Calculated properties

gallium telluride (GaTe) in R3m by r2SCAN+rVV10 and r2SCAN → square of the largest thickness-shear coupling factor k 0.5 %, highest transverse thin-film piezoelectric coefficient e31,f 0.14 C/m², largest energy harvesting figure of merit e31,f²/ε 0.2 GPa
GeP2S6 in R3 by r2SCAN+rVV10 and r2SCAN → square of the largest thickness-shear coupling factor k 1.5 %, highest transverse thin-film piezoelectric coefficient e31,f 0.35 C/m², largest energy harvesting figure of merit e31,f²/ε 0.92 GPa
MnSiON in Pca21 by r2SCAN+U and HSE06 → square of the largest thickness-shear coupling factor k 9.9 %, highest transverse thin-film piezoelectric coefficient e31,f 0.87 C/m², largest energy harvesting figure of merit e31,f²/ε 6.2 GPa
SrLaMnSnO6 in P1 by r2SCAN+U and HSE06 → square of the largest thickness-shear coupling factor k 0.4 %, highest transverse thin-film piezoelectric coefficient e31,f 0.39 C/m², largest energy harvesting figure of merit e31,f²/ε 0.87 GPa
4H-tin diselenide by r2SCAN+rVV10 and r2SCAN → square of the largest thickness-shear coupling factor k 0.4 %, highest transverse thin-film piezoelectric coefficient e31,f 0.08 C/m², largest energy harvesting figure of merit e31,f²/ε 0.05 GPa
cobaltite (cobalt sulfarsenide) by r2SCAN → square of the largest thickness-shear coupling factor k 0.1 %, highest transverse thin-film piezoelectric coefficient e31,f 0.15 C/m², largest energy harvesting figure of merit e31,f²/ε 0.1 GPa
CaTiSi2O7 in C2 by r2SCAN → square of the largest thickness-shear coupling factor k 26.7 %, highest transverse thin-film piezoelectric coefficient e31,f 3.04 C/m², largest energy harvesting figure of merit e31,f²/ε 45.3 GPa
silver arsenate (Ag3AsO4) in R3c by r2SCAN → square of the largest thickness-shear coupling factor k 4.0 %, highest transverse thin-film piezoelectric coefficient e31,f 0.49 C/m², largest energy harvesting figure of merit e31,f²/ε 1.4 GPa
GeMoO4 in I41md by r2SCAN+U and HSE06 → square of the largest thickness-shear coupling factor k 0.3 %, highest transverse thin-film piezoelectric coefficient e31,f 0.37 C/m², largest energy harvesting figure of merit e31,f²/ε 0.8 GPa
YScCr2O6 in R3 by r2SCAN+U and HSE06 → square of the largest thickness-shear coupling factor k 9.6 %, highest transverse thin-film piezoelectric coefficient e31,f 0.97 C/m², largest energy harvesting figure of merit e31,f²/ε 6.7 GPa
Cu4ZrTe4 in I-42m by r2SCAN+rVV10 and r2SCAN → square of the largest thickness-shear coupling factor k 0.0 %, highest transverse thin-film piezoelectric coefficient e31,f 0.02 C/m², largest energy harvesting figure of merit e31,f²/ε 0 GPa
BaSrAg2S2F2 in P4mm by r2SCAN → square of the largest thickness-shear coupling factor k 1.2 %, highest transverse thin-film piezoelectric coefficient e31,f 0.25 C/m², largest energy harvesting figure of merit e31,f²/ε 0.41 GPa
Zn2SiTe4 in I-42m by r2SCAN+rVV10 and r2SCAN → square of the largest thickness-shear coupling factor k 0.2 %, highest transverse thin-film piezoelectric coefficient e31,f 0.07 C/m², largest energy harvesting figure of merit e31,f²/ε 0.06 GPa
Li7TaO6 in R3 by r2SCAN → square of the largest thickness-shear coupling factor k 6.8 %, highest transverse thin-film piezoelectric coefficient e31,f 0.81 C/m², largest energy harvesting figure of merit e31,f²/ε 6.3 GPa
Sb2TeS2 in R3m by r2SCAN+rVV10 and r2SCAN → square of the largest thickness-shear coupling factor k 13.2 %, highest transverse thin-film piezoelectric coefficient e31,f 6.25 C/m², largest energy harvesting figure of merit e31,f²/ε 12.7 GPa
lithium barium orthosilicate (Li2BaSiO4) in P63cm by r2SCAN → square of the largest thickness-shear coupling factor k 5.4 %, highest transverse thin-film piezoelectric coefficient e31,f 0.68 C/m², largest energy harvesting figure of merit e31,f²/ε 4.9 GPa
Pt2SeS in P-4m2 by r2SCAN → square of the largest thickness-shear coupling factor k 0.6 %, highest transverse thin-film piezoelectric coefficient e31,f 0.23 C/m², largest energy harvesting figure of merit e31,f²/ε 0.41 GPa
Cd2TeS in R3m by r2SCAN+rVV10 and r2SCAN → square of the largest thickness-shear coupling factor k 1.5 %, highest transverse thin-film piezoelectric coefficient e31,f 0.19 C/m², largest energy harvesting figure of merit e31,f²/ε 0.4 GPa
Sr4BiPO in I4mm by r2SCAN+rVV10 and r2SCAN → square of the largest thickness-shear coupling factor k 1.3 %, highest transverse thin-film piezoelectric coefficient e31,f 0.25 C/m², largest energy harvesting figure of merit e31,f²/ε 0.41 GPa
Mg4CdS5 in P3m1 by r2SCAN → square of the largest thickness-shear coupling factor k 8.5 %, highest transverse thin-film piezoelectric coefficient e31,f 0.53 C/m², largest energy harvesting figure of merit e31,f²/ε 4.2 GPa
Dy3CuSnS7 in P63 by r2SCAN → square of the largest thickness-shear coupling factor k 5.7 %, highest transverse thin-film piezoelectric coefficient e31,f 0.59 C/m², largest energy harvesting figure of merit e31,f²/ε 2.5 GPa
SbP5 in Cm by r2SCAN+rVV10 and r2SCAN → square of the largest thickness-shear coupling factor k 4.5 %, highest transverse thin-film piezoelectric coefficient e31,f 0.36 C/m², largest energy harvesting figure of merit e31,f²/ε 1.1 GPa
cubic Cr3B7O13Br boracite by r2SCAN+U and HSE06 → square of the largest thickness-shear coupling factor k 3.2 %, highest transverse thin-film piezoelectric coefficient e31,f 0.60 C/m², largest energy harvesting figure of merit e31,f²/ε 4.3 GPa
YRhTe in F-43m by r2SCAN → square of the largest thickness-shear coupling factor k 0.2 %, highest transverse thin-film piezoelectric coefficient e31,f 0.13 C/m², largest energy harvesting figure of merit e31,f²/ε 0.11 GPa